Relaxed structures from a DFT study of P substituting for Mo at the coincidence interface of tetragonal MoSi2(110) with Ru(0001)

They can include metastable forms and reference structures, such as a clean host or a free molecule. Learned potentials proposed many of the starting structures, and made any amorphous part.

A periodic cell (Mo41PRu76Si84), relaxed in r2SCAN with the first 40 atoms held:
202
Lattice="11.2827 3.9183 0 2.2264 11.755 0 -0.1415 0.4858 22.0889" pbc="T T T"
Ru 4.517 6.763 18.339
Ru 7.718 11.385 18.328
Ru 2.118 11.882 18.348
Ru 8.414 4.146 18.404
Ru 5.794 4.339 18.433
Ru 3.049 4.601 18.406
Ru 10.044 6.391 18.44
Ru 10.327 11.201 18.42
Ru 9.198 13.716 18.431
Ru 4.152 2.087 18.53
Ru 1.459 2.294 18.458
Ru 1.868 7.049 18.457
Ru 11.603 8.72 18.48
Ru 8.821 8.961 18.473
Ru 7.291 6.722 18.571
Ru 6.128 9.218 18.63
Ru 3.401 9.275 18.559
Ru 4.854 11.588 18.589
Ru 11.992 13.379 18.613
Si 0.218 2.161 20.59
Si 4.746 4.825 20.564
Si 9.343 4.796 20.554
Si 2.537 6.048 20.6
Si 4.74 10 20.601
Si 9.266 10.03 20.606
Si 9.257 12.56 20.561
Mo 2.497 3.477 20.746
Mo 4.809 7.426 20.72
Si 2.464 8.647 20.668
Si 7.117 8.63 20.689
Mo 2.495 11.251 20.725
Mo 6.958 11.342 20.727
Mo 11.532 11.267 20.733
Si 4.717 12.712 20.682
Si 4.84 2.19 20.785
Mo 7.038 3.479 20.784
Si 7.064 5.976 20.786
Mo 9.29 7.379 20.767
Si 11.446 14.008 20.783
Si 11.501 8.676 20.881
Si 3.806 6.282 0.836
Si 6.029 10.192 0.844
Si 3.759 11.483 0.848
Si 8.27 11.493 0.841
Si 1.534 2.353 0.874
Si 6.076 2.365 0.901
Si 3.791 3.657 0.859
Si 8.317 3.654 0.866
Mo 1.544 4.968 0.885
Mo 6.046 4.971 0.897
Mo 10.576 4.958 0.899
Si 8.319 6.271 0.885
Si 1.515 7.568 0.861
Si 6.045 7.579 0.86
Si 10.529 7.561 0.919
Mo 3.787 8.875 0.873
Mo 8.289 8.896 0.878
Si 10.555 10.193 0.861
Mo 6.014 12.807 0.881
Mo 10.544 12.781 0.889
Si 12.818 14.105 0.876
Si 0.408 1.708 3.135
Mo 2.671 3.031 3.149
Si 4.94 4.337 3.143
Si 9.463 4.336 3.14
Si 2.659 5.631 3.129
Si 7.172 5.63 3.136
Mo 4.923 6.944 3.14
Si 2.673 8.255 3.122
Si 7.188 8.262 3.13
Si 11.713 8.258 3.136
Si 4.903 9.549 3.119
Si 9.419 9.555 3.131
Mo 2.654 10.859 3.145
Mo 7.167 10.865 3.143
Mo 11.69 10.855 3.149
Si 4.915 12.175 3.138
Si 9.432 12.171 3.136
Si 7.144 13.468 3.138
Si 11.666 13.461 3.126
Mo 7.194 3.022 3.151
Mo 9.439 6.946 3.156
Si 1.563 2.397 5.421
Si 6.086 2.402 5.41
Si 3.801 3.689 5.411
Si 8.319 3.696 5.398
Mo 1.546 5.009 5.423
Mo 6.064 5.01 5.402
Mo 10.581 5.009 5.411
Si 3.825 6.326 5.359
Si 8.335 6.317 5.42
Si 1.525 7.613 5.396
Si 6.044 7.608 5.398
Si 10.556 7.603 5.396
Mo 3.793 8.919 5.397
Mo 8.322 8.916 5.401
Si 6.059 10.24 5.397
Si 10.576 10.237 5.411
Si 3.775 11.53 5.396
Si 8.284 11.529 5.402
Mo 10.562 12.829 5.406
Mo 6.031 12.855 5.406
Si 12.828 14.155 5.394
Mo 7.201 3.082 7.641
Si 2.744 5.683 7.574
Si 7.218 8.304 7.617
Si 11.695 8.262 7.612
Mo 2.669 10.898 7.648
Mo 7.172 10.897 7.625
Si 11.666 13.511 7.631
Si 0.453 1.755 7.719
Mo 2.687 3.076 7.694
Si 4.951 4.36 7.693
Si 9.47 4.377 7.691
Si 7.193 5.667 7.672
Mo 4.918 6.969 7.662
Mo 9.497 6.995 7.718
Si 2.675 8.304 7.66
Si 4.927 9.599 7.654
Si 9.433 9.607 7.688
Mo 11.721 10.875 7.721
Si 4.932 12.213 7.681
Si 9.421 12.21 7.667
Si 7.158 13.504 7.654
P 1.55 5.389 9.554
Si 6.107 7.712 9.76
Mo 3.8 8.975 9.849
Mo 8.278 8.979 9.846
Mo 10.554 12.88 9.83
Si 8.384 14.081 9.818
Si 12.742 14.232 9.827
Mo 6.076 5.05 9.887
Mo 10.619 4.998 9.888
Si 3.84 11.475 9.919
Mo 6.063 12.883 9.882
Si 8.291 6.266 10.002
Si 10.417 10.469 9.982
Si 8.2 11.539 10.038
Si 1.58 2.345 10.127
Si 3.956 3.643 10.082
Si 8.34 3.765 10.121
Si 3.976 6.484 10.146
Si 10.338 7.648 10.133
Si 1.558 7.827 10.114
Si 6.063 10.261 10.088
Ru 5.567 2.814 12.008
Ru 2.878 2.962 12.099
Ru 4.359 5.21 12.13
Ru 1.655 5.425 12.057
Ru 11.441 6.998 12.053
Ru 8.703 7.247 12.148
Ru 5.932 7.445 12.139
Ru 10.209 9.471 12.065
Ru 2.088 10.185 12.121
Ru 3.582 12.425 12.077
Ru 7.205 5.014 12.232
Ru 3.19 7.702 12.185
Ru 7.47 9.802 12.214
Ru 4.782 9.97 12.201
Ru 11.702 11.857 12.188
Ru 9.108 12.072 12.206
Ru 10.571 14.265 12.213
Ru 9.83 4.796 12.292
Ru 6.34 12.14 12.265
Ru 2.956 4.532 14.221
Ru 4.527 6.806 14.242
Ru 11.556 8.662 14.201
Ru 10.355 11.085 14.249
Ru 4.194 2.059 14.251
Ru 1.477 2.276 14.273
Ru 5.754 4.339 14.272
Ru 10.02 6.428 14.262
Ru 7.27 6.632 14.26
Ru 1.791 6.997 14.259
Ru 8.801 8.877 14.287
Ru 6.066 9.066 14.263
Ru 3.354 9.292 14.287
Ru 7.635 11.343 14.325
Ru 4.875 11.56 14.286
Ru 2.16 11.761 14.254
Ru 11.932 13.414 14.258
Ru 9.126 13.667 14.26
Ru 8.439 4.117 14.356
Ru 2.89 2.987 16.342
Ru 9.889 4.851 16.299
Ru 4.425 5.215 16.267
Ru 3.238 7.737 16.342
Ru 11.786 11.836 16.331
Ru 9.089 12.079 16.285
Ru 5.592 2.766 16.371
Ru 7.156 5.105 16.388
Ru 1.695 5.461 16.367
Ru 11.455 7.117 16.372
Ru 8.708 7.314 16.354
Ru 5.969 7.526 16.389
Ru 10.251 9.556 16.377
Ru 7.488 9.758 16.374
Ru 4.78 9.987 16.373
Ru 2.058 10.202 16.38
Ru 6.305 12.258 16.385
Ru 3.594 12.46 16.356
Ru 10.636 14.274 16.377

A periodic cell (Mo41PRu76Si84), relaxed in r2SCAN with the first 40 atoms held:
202
Lattice="11.2827 3.9183 0 2.2264 11.755 0 -0.1415 0.4858 22.0889" pbc="T T T"
Ru 4.517 6.763 18.339
Ru 7.718 11.385 18.328
Ru 2.118 11.882 18.348
Ru 8.414 4.146 18.404
Ru 5.794 4.339 18.433
Ru 3.049 4.601 18.406
Ru 10.044 6.391 18.44
Ru 10.327 11.201 18.42
Ru 9.198 13.716 18.431
Ru 4.152 2.087 18.53
Ru 1.459 2.294 18.458
Ru 1.868 7.049 18.457
Ru 11.603 8.72 18.48
Ru 8.821 8.961 18.473
Ru 7.291 6.722 18.571
Ru 6.128 9.218 18.63
Ru 3.401 9.275 18.559
Ru 4.854 11.588 18.589
Ru 11.992 13.379 18.613
Si 0.218 2.161 20.59
Si 4.746 4.825 20.564
Si 9.343 4.796 20.554
Si 2.537 6.048 20.6
Si 4.74 10 20.601
Si 9.266 10.03 20.606
Si 9.257 12.56 20.561
Mo 2.497 3.477 20.746
Mo 4.809 7.426 20.72
Si 2.464 8.647 20.668
Si 7.117 8.63 20.689
Mo 2.495 11.251 20.725
Mo 6.958 11.342 20.727
Mo 11.532 11.267 20.733
Si 4.717 12.712 20.682
Si 4.84 2.19 20.785
Mo 7.038 3.479 20.784
Si 7.064 5.976 20.786
Mo 9.29 7.379 20.767
Si 11.446 14.008 20.783
Si 11.501 8.676 20.881
Si 3.814 6.234 0.837
Si 6.038 10.145 0.843
Si 3.768 11.434 0.848
Si 8.278 11.445 0.842
Si 1.542 2.305 0.871
Si 6.085 2.317 0.899
Si 3.798 3.61 0.861
Si 8.325 3.606 0.867
Mo 1.552 4.922 0.888
Mo 6.052 4.923 0.895
Mo 10.582 4.908 0.898
Si 8.328 6.223 0.885
Si 1.526 7.521 0.863
Si 6.051 7.53 0.864
Si 10.54 7.512 0.918
Mo 3.794 8.829 0.873
Mo 8.295 8.849 0.878
Si 10.564 10.145 0.86
Mo 10.552 12.735 0.885
Mo 6.023 12.759 0.879
Si 12.827 14.056 0.875
Si 0.423 1.617 3.133
Mo 2.692 2.93 3.148
Mo 7.208 2.932 3.149
Si 4.953 4.247 3.142
Si 9.477 4.244 3.14
Si 2.678 5.54 3.142
Si 7.184 5.538 3.134
Mo 4.937 6.853 3.145
Si 2.693 8.166 3.123
Si 7.201 8.169 3.125
Si 11.729 8.165 3.141
Si 4.921 9.457 3.124
Si 9.435 9.462 3.129
Mo 2.672 10.767 3.146
Mo 7.18 10.775 3.144
Mo 11.704 10.768 3.143
Si 4.933 12.083 3.131
Si 9.448 12.079 3.133
Si 7.159 13.375 3.131
Si 11.684 13.371 3.129
Mo 9.452 6.855 3.153
Si 1.586 2.264 5.412
Si 6.115 2.271 5.389
Si 3.819 3.562 5.416
Si 8.338 3.558 5.414
Mo 1.577 4.861 5.404
Mo 6.087 4.868 5.403
Mo 10.61 4.861 5.407
Si 3.834 6.184 5.394
Si 8.352 6.176 5.397
Si 1.557 7.476 5.387
Si 6.061 7.473 5.392
Si 10.586 7.469 5.407
Mo 3.818 8.796 5.408
Mo 8.331 8.794 5.395
Si 6.085 10.101 5.406
Si 10.608 10.1 5.395
Si 3.795 11.39 5.388
Si 8.312 11.39 5.401
Mo 6.065 12.704 5.423
Mo 10.576 12.712 5.399
Si 12.857 14.023 5.408
Mo 4.955 6.808 7.648
Mo 9.493 6.789 7.638
Si 7.249 8.109 7.615
Si 9.478 9.407 7.633
Mo 11.734 10.734 7.615
Si 4.929 12.051 7.635
Si 11.701 13.326 7.632
Si 7.212 13.382 7.612
Si 0.471 1.6 7.711
Mo 2.711 2.908 7.683
Mo 7.207 2.884 7.686
Si 4.961 4.208 7.692
Si 9.508 4.203 7.682
Si 2.692 5.504 7.688
Si 7.226 5.49 7.671
Si 2.704 8.115 7.674
Si 11.742 8.119 7.656
Si 4.969 9.409 7.684
Mo 2.739 10.744 7.709
Mo 7.205 10.729 7.71
Si 9.469 12.022 7.664
P 6.344 12.323 9.586
Si 6.178 7.361 9.764
Mo 8.394 8.724 9.818
Si 10.654 10.095 9.813
Mo 10.599 12.638 9.829
Si 12.764 13.911 9.841
Mo 1.546 4.83 9.886
Mo 10.652 4.826 9.896
Mo 6.111 4.866 9.87
Si 10.551 7.491 9.872
Mo 3.846 8.71 9.879
Si 8.395 3.637 10.019
Si 3.869 3.653 10.04
Si 3.799 6.193 9.986
Si 8.558 13.958 10.043
Si 1.586 2.3 10.106
Si 8.376 6.116 10.091
Si 1.595 7.406 10.121
Si 6.16 9.781 10.132
Si 8.455 11.164 10.116
Si 3.654 11.186 10.151
Ru 11.395 7.09 12.018
Ru 1.367 0.789 12.085
Ru 5.523 2.922 12.054
Ru 2.842 3.083 12.084
Ru 5.897 7.599 12.142
Ru 10.222 9.588 12.106
Ru 4.808 10.097 12.112
Ru 2.094 10.283 12.095
Ru 6.319 12.332 12.101
Ru 7.202 5.106 12.229
Ru 4.39 5.323 12.152
Ru 8.698 7.34 12.191
Ru 3.211 7.751 12.242
Ru 7.523 9.874 12.179
Ru 11.749 11.93 12.209
Ru 9.106 12.154 12.189
Ru 10.569 14.32 12.152
Ru 9.8 4.914 12.281
Ru 1.708 5.601 12.271
Ru 4.176 2.138 14.223
Ru 11.547 8.722 14.234
Ru 6.07 9.164 14.249
Ru 10.357 11.173 14.235
Ru 4.902 11.641 14.231
Ru 2.154 11.829 14.25
Ru 1.46 2.339 14.269
Ru 8.437 4.171 14.335
Ru 5.768 4.404 14.294
Ru 2.977 4.598 14.26
Ru 10.026 6.494 14.27
Ru 7.263 6.707 14.264
Ru 4.552 6.875 14.258
Ru 8.817 8.936 14.291
Ru 3.358 9.368 14.263
Ru 7.598 11.441 14.256
Ru 11.931 13.491 14.26
Ru 9.123 13.734 14.253
Ru 1.798 7.111 14.352
Ru 2.892 3.01 16.342
Ru 9.886 4.888 16.297
Ru 4.438 5.257 16.278
Ru 11.762 11.896 16.348
Ru 9.074 12.114 16.267
Ru 3.602 12.49 16.348
Ru 5.587 2.797 16.369
Ru 7.162 5.143 16.394
Ru 1.697 5.497 16.378
Ru 11.457 7.143 16.38
Ru 8.713 7.356 16.359
Ru 5.972 7.578 16.392
Ru 3.261 7.792 16.358
Ru 10.251 9.603 16.378
Ru 7.494 9.812 16.35
Ru 4.782 10.041 16.359
Ru 2.058 10.239 16.38
Ru 6.306 12.299 16.373
Ru 10.627 14.314 16.373

A periodic cell (Mo41PRu76Si84), relaxed in r2SCAN with the first 40 atoms held:
202
Lattice="11.2827 3.9183 0 2.2264 11.755 0 -0.1415 0.4858 22.0889" pbc="T T T"
Ru 4.517 6.763 18.339
Ru 7.718 11.385 18.328
Ru 2.118 11.882 18.348
Ru 8.414 4.146 18.404
Ru 5.794 4.339 18.433
Ru 3.049 4.601 18.406
Ru 10.044 6.391 18.44
Ru 10.327 11.201 18.42
Ru 9.198 13.716 18.431
Ru 4.152 2.087 18.53
Ru 1.459 2.294 18.458
Ru 1.868 7.049 18.457
Ru 11.603 8.72 18.48
Ru 8.821 8.961 18.473
Ru 7.291 6.722 18.571
Ru 6.128 9.218 18.63
Ru 3.401 9.275 18.559
Ru 4.854 11.588 18.589
Ru 11.992 13.379 18.613
Si 0.218 2.161 20.59
Si 4.746 4.825 20.564
Si 9.343 4.796 20.554
Si 2.537 6.048 20.6
Si 4.74 10 20.601
Si 9.266 10.03 20.606
Si 9.257 12.56 20.561
Mo 2.497 3.477 20.746
Mo 4.809 7.426 20.72
Si 2.464 8.647 20.668
Si 7.117 8.63 20.689
Mo 2.495 11.251 20.725
Mo 6.958 11.342 20.727
Mo 11.532 11.267 20.733
Si 4.717 12.712 20.682
Si 4.84 2.19 20.785
Mo 7.038 3.479 20.784
Si 7.064 5.976 20.786
Mo 9.29 7.379 20.767
Si 11.446 14.008 20.783
Si 11.501 8.676 20.881
Si 3.8 6.275 0.835
Si 6.023 10.186 0.843
Si 3.753 11.476 0.848
Si 8.263 11.487 0.842
Si 1.528 2.345 0.871
Si 6.07 2.358 0.901
Si 3.784 3.65 0.859
Si 8.311 3.646 0.867
Mo 10.569 4.95 0.898
Mo 1.538 4.961 0.884
Mo 6.038 4.963 0.894
Si 8.312 6.263 0.881
Si 1.509 7.561 0.861
Si 6.039 7.573 0.859
Si 10.523 7.553 0.915
Mo 3.781 8.868 0.873
Mo 8.282 8.889 0.878
Si 10.549 10.186 0.858
Mo 6.008 12.8 0.881
Mo 10.538 12.774 0.888
Si 12.813 14.098 0.875
Si 0.397 1.692 3.133
Mo 2.659 3.017 3.149
Si 4.929 4.323 3.141
Si 9.451 4.321 3.138
Si 2.649 5.618 3.125
Si 7.159 5.615 3.134
Mo 4.912 6.931 3.139
Mo 9.425 6.93 3.149
Si 2.663 8.243 3.12
Si 7.174 8.248 3.127
Si 11.7 8.244 3.124
Si 4.892 9.536 3.122
Si 9.405 9.542 3.127
Mo 2.643 10.845 3.146
Mo 11.678 10.841 3.146
Mo 7.155 10.853 3.143
Si 4.904 12.162 3.137
Si 9.42 12.157 3.135
Si 11.655 13.447 3.127
Si 7.133 13.455 3.139
Mo 7.182 3.008 3.152
Si 1.548 2.375 5.418
Si 6.07 2.382 5.415
Si 3.784 3.67 5.41
Si 8.303 3.672 5.401
Mo 1.531 4.985 5.415
Mo 6.045 4.988 5.404
Mo 10.567 4.985 5.409
Si 3.813 6.308 5.351
Si 8.312 6.291 5.416
Si 1.514 7.597 5.39
Si 6.025 7.588 5.401
Si 10.527 7.574 5.364
Mo 3.778 8.9 5.399
Mo 8.3 8.897 5.393
Si 6.043 10.222 5.4
Si 10.556 10.218 5.401
Si 3.76 11.509 5.399
Si 8.267 11.511 5.403
Mo 6.015 12.839 5.411
Mo 10.546 12.81 5.405
Si 12.814 14.134 5.399
Si 2.717 5.681 7.536
Si 11.611 8.213 7.54
Mo 7.179 3.057 7.65
Si 7.2 8.28 7.614
Mo 7.155 10.875 7.628
Si 11.651 13.473 7.637
Si 0.424 1.722 7.711
Mo 2.643 3.084 7.723
Si 4.93 4.343 7.7
Si 9.451 4.346 7.696
Si 7.172 5.64 7.675
Mo 4.89 6.942 7.672
Mo 9.454 6.954 7.682
Si 2.652 8.271 7.681
Si 4.91 9.575 7.658
Si 9.406 9.579 7.671
Mo 11.703 10.831 7.691
Mo 2.652 10.872 7.654
Si 4.914 12.194 7.687
Si 9.409 12.181 7.671
Si 7.136 13.485 7.661
P 1.45 5.107 9.399
Si 6.105 7.685 9.754
Mo 8.285 8.943 9.843
Mo 10.547 12.834 9.832
Si 8.381 14.04 9.835
Si 12.727 14.175 9.842
Mo 6.059 5.03 9.891
Mo 10.607 4.974 9.89
Mo 3.785 8.948 9.856
Si 3.819 11.443 9.932
Mo 6.045 12.859 9.888
Si 8.294 6.249 10.014
Si 10.422 10.418 9.956
Si 1.573 2.315 10.133
Si 3.965 3.628 10.092
Si 8.328 3.743 10.11
Si 10.373 7.639 10.079
Si 1.57 7.694 10.142
Si 6.06 10.231 10.08
Si 8.195 11.505 10.066
Si 3.985 6.482 10.249
Ru 1.722 5.533 11.65
Ru 5.586 2.823 12.024
Ru 11.453 7.02 12.032
Ru 2.894 2.975 12.093
Ru 5.944 7.463 12.146
Ru 10.231 9.496 12.081
Ru 2.109 10.206 12.121
Ru 3.603 12.44 12.076
Ru 7.213 5.026 12.232
Ru 4.421 5.2 12.193
Ru 8.716 7.264 12.152
Ru 3.217 7.748 12.228
Ru 7.497 9.812 12.208
Ru 4.795 9.983 12.199
Ru 11.715 11.878 12.201
Ru 9.125 12.08 12.219
Ru 10.586 14.269 12.208
Ru 9.849 4.82 12.297
Ru 6.363 12.165 12.274
Ru 2.946 4.546 14.224
Ru 11.604 8.681 14.186
Ru 10.378 11.09 14.248
Ru 4.201 2.075 14.254
Ru 1.484 2.302 14.269
Ru 5.784 4.345 14.289
Ru 10.038 6.445 14.26
Ru 7.283 6.644 14.261
Ru 4.54 6.817 14.262
Ru 1.802 7.006 14.271
Ru 8.812 8.888 14.285
Ru 6.084 9.082 14.264
Ru 3.372 9.315 14.297
Ru 7.646 11.353 14.329
Ru 4.89 11.571 14.286
Ru 2.171 11.775 14.259
Ru 11.946 13.43 14.261
Ru 9.142 13.677 14.266
Ru 8.452 4.13 14.355
Ru 2.892 2.993 16.342
Ru 9.895 4.861 16.299
Ru 4.432 5.216 16.271
Ru 3.243 7.748 16.348
Ru 11.791 11.847 16.336
Ru 9.099 12.081 16.282
Ru 5.599 2.769 16.375
Ru 7.165 5.114 16.393
Ru 1.702 5.47 16.362
Ru 11.463 7.13 16.374
Ru 8.717 7.322 16.352
Ru 5.975 7.535 16.387
Ru 10.264 9.562 16.376
Ru 7.497 9.765 16.372
Ru 4.79 9.995 16.377
Ru 2.066 10.209 16.387
Ru 6.311 12.267 16.385
Ru 3.6 12.471 16.353
Ru 10.642 14.28 16.379

A slab (Mo41PRu76Si84), relaxed in r2SCAN with the first 40 atoms held:
202
Lattice="11.2827 3.9183 0 2.2264 11.755 0 0 0 32.8" pbc="T T F"
Ru 11.174 4.045 12.641
Ru 4.517 6.763 12.632
Ru 7.718 11.385 12.621
Ru 8.414 4.146 12.697
Ru 5.794 4.339 12.726
Ru 3.049 4.601 12.699
Ru 10.044 6.391 12.733
Ru 10.327 11.201 12.713
Ru 9.198 13.716 12.724
Ru 4.152 2.087 12.823
Ru 1.459 2.294 12.751
Ru 1.868 7.049 12.75
Ru 11.603 8.72 12.773
Ru 8.821 8.961 12.766
Ru 7.291 6.722 12.864
Ru 6.128 9.218 12.923
Ru 3.401 9.275 12.852
Ru 4.854 11.588 12.882
Ru 11.992 13.379 12.906
Si 9.343 4.796 14.847
Si 4.746 4.825 14.857
Si 2.537 6.048 14.893
Si 11.501 6.079 14.883
Si 4.74 10 14.894
Si 9.266 10.03 14.899
Si 9.257 12.56 14.854
Si 2.491 0.957 14.975
Mo 2.497 3.477 15.039
Mo 4.809 7.426 15.013
Si 2.464 8.647 14.961
Si 7.117 8.63 14.982
Mo 2.495 11.251 15.018
Mo 6.958 11.342 15.02
Mo 11.532 11.267 15.026
Si 4.84 2.19 15.078
Mo 7.038 3.479 15.077
Si 7.064 5.976 15.079
Mo 9.29 7.379 15.06
Si 11.446 14.008 15.076
Si 11.501 8.676 15.174
P 9.183 13.651 4.965
Ru 5.516 2.881 6.439
Ru 10.743 14.411 6.445
Ru 1.37 0.742 6.513
Ru 2.911 2.986 6.499
Ru 9.903 4.865 6.516
Ru 7.193 5.122 6.514
Ru 4.448 5.264 6.51
Ru 1.7 5.472 6.507
Ru 11.454 7.13 6.506
Ru 8.726 7.326 6.513
Ru 5.973 7.526 6.512
Ru 3.25 7.77 6.513
Ru 10.265 9.609 6.503
Ru 7.52 9.811 6.507
Ru 4.812 10.01 6.5
Ru 2.062 10.216 6.504
Ru 11.848 11.841 6.509
Ru 9.057 11.933 6.46
Ru 6.278 12.26 6.512
Ru 4.215 2.095 8.537
Ru 1.474 2.313 8.543
Ru 11.23 3.954 8.538
Ru 8.469 4.164 8.544
Ru 5.774 4.368 8.535
Ru 3.004 4.571 8.527
Ru 10.031 6.461 8.534
Ru 7.293 6.667 8.547
Ru 4.561 6.863 8.537
Ru 1.833 7.056 8.54
Ru 11.568 8.704 8.53
Ru 8.836 8.913 8.543
Ru 6.09 9.114 8.543
Ru 3.376 9.34 8.536
Ru 10.396 11.175 8.527
Ru 7.621 11.385 8.535
Ru 4.899 11.584 8.537
Ru 11.927 13.447 8.541
Ru 9.179 13.677 8.546
Ru 2.903 2.998 10.627
Ru 9.894 4.868 10.577
Ru 4.45 5.238 10.568
Ru 3.257 7.769 10.643
Ru 7.505 9.789 10.646
Ru 9.085 12.094 10.567
Ru 1.381 0.716 10.65
Ru 5.615 2.779 10.662
Ru 7.179 5.114 10.679
Ru 1.716 5.489 10.666
Ru 11.46 7.13 10.672
Ru 8.717 7.343 10.65
Ru 5.989 7.553 10.674
Ru 10.256 9.594 10.671
Ru 4.789 10.018 10.661
Ru 2.06 10.215 10.674
Ru 11.8 11.872 10.65
Ru 6.319 12.281 10.682
Ru 10.637 14.308 10.661
Si 3.641 4.119 17.242
Si 3.656 6.744 17.218
Si 5.895 8.041 17.245
Si 5.88 10.654 17.226
Si 10.406 10.655 17.242
Si 3.611 11.945 17.23
Si 12.65 11.949 17.245
Si 8.122 11.956 17.226
Mo 3.638 1.513 17.258
Si 1.383 2.814 17.253
Si 5.927 2.826 17.281
Si 8.167 4.116 17.25
Mo 1.394 5.433 17.264
Mo 5.894 5.432 17.271
Mo 10.424 5.418 17.274
Si 8.168 6.734 17.266
Si 10.381 8.025 17.299
Mo 3.637 9.338 17.251
Mo 8.14 9.357 17.254
Mo 10.394 13.244 17.264
Si 12.668 14.567 17.26
Si 4.762 2.152 19.52
Mo 2.515 3.471 19.517
Mo 7.035 3.464 19.528
Si 4.782 4.779 19.519
Si 9.302 4.776 19.517
Si 2.507 6.074 19.524
Si 7.014 6.072 19.513
Si 11.533 6.067 19.513
Mo 4.766 7.385 19.522
Mo 9.279 7.387 19.529
Si 2.516 8.696 19.504
Si 7.028 8.705 19.51
Si 11.555 8.698 19.521
Si 4.747 9.992 19.503
Si 9.261 9.997 19.517
Mo 2.498 11.301 19.524
Mo 7.013 11.303 19.513
Mo 11.531 11.301 19.523
Si 4.76 12.615 19.52
Si 9.277 12.613 19.518
Si 11.512 13.904 19.511
Mo 3.65 1.507 21.77
Si 1.4 2.81 21.776
Si 5.911 2.813 21.799
Si 3.642 4.107 21.775
Si 8.154 4.112 21.788
Mo 1.387 5.418 21.784
Mo 5.905 5.421 21.779
Mo 10.416 5.422 21.782
Si 3.648 6.736 21.776
Si 8.159 6.738 21.784
Si 5.883 8.036 21.773
Si 10.4 8.035 21.782
Mo 3.627 9.348 21.776
Mo 8.143 9.353 21.782
Si 5.887 10.663 21.77
Si 10.414 10.655 21.778
Si 3.619 11.955 21.799
Si 8.128 11.959 21.774
Si 12.652 11.95 21.777
Mo 10.397 13.267 21.782
Si 12.661 14.575 21.782
Mo 2.521 3.46 24.02
Si 4.788 4.788 24.045
Mo 4.766 7.385 24.013
Mo 9.277 7.385 24.018
Si 4.742 9.982 24.042
Mo 7.008 11.31 24.018
Mo 11.536 11.303 24.017
Si 9.296 12.614 24.048
Si 4.741 2.136 24.103
Mo 7.021 3.456 24.057
Si 9.296 4.785 24.075
Si 2.493 6.07 24.06
Si 7.007 6.074 24.061
Si 11.517 6.075 24.05
Si 2.524 8.697 24.058
Si 7.038 8.701 24.059
Si 11.551 8.702 24.064
Si 9.262 9.988 24.062
Mo 2.509 11.315 24.056
Si 4.789 12.633 24.102
Si 11.518 13.903 24.074
Si 1.371 2.83 26.247
Si 3.637 4.15 26.244
Mo 1.401 5.39 26.212
Mo 5.898 5.443 26.211
Mo 10.39 5.448 26.217
Mo 3.633 9.328 26.209
Mo 8.13 9.382 26.211
Si 5.894 10.62 26.242
Si 8.159 11.941 26.245
Mo 10.423 13.241 26.216
Si 5.952 2.823 26.333
Si 8.108 4.085 26.34
Si 3.67 6.741 26.291
Si 8.177 6.766 26.283
Si 5.86 8.03 26.291
Si 10.372 8.024 26.304
Si 10.441 10.665 26.303
Si 3.578 11.946 26.332
Si 12.637 11.923 26.282
Si 12.705 14.603 26.339
